First-principles data

Q: What does PBEsol give for cubic Cl6Cs2CuY in Fm-3m, cubic?
A: The average volume per atom is 27.0 Å^3/atom.

Task: estimate the LDA+U result for VTeF2 in P4/mmm (on the lattice of TaTeF2).
Answer: density of states within about 0.2 eV of the Fermi energy 0.462 states/eV per atom, average band velocity magnitude at E_F 3.706 10⁵ m/s, spin polarization near the Fermi level 5.45 % and highest spin magnetic moment among all atomic sites 1.853 Bohr magnetons

Task: estimate the r2SCAN+D3(BJ)-ATM result for LuNaSSe in I41md (+1.5% uniaxial strain along [110]).
Answer: electron band mass 0.37 m_0

Q: What does SevenNet-l3i5 (machine-learned potential) give for tetragonal AlCu2GaS4 in I-4, tetragonal?
A: The ΔH_f is -0.71 eV/atom.